Within GW (G0W0 from PBE), CuAu-ordered Ga₂PAs (space group P4̄m2, no. 115) (+0.75% biaxial strain in the (001) plane) is found to have a calculated energy band gap of 1.63 eV. In the lab, unstrained GaP0.5As0.5 (alloy, F-43m) shows a band gap of 2.05 eV.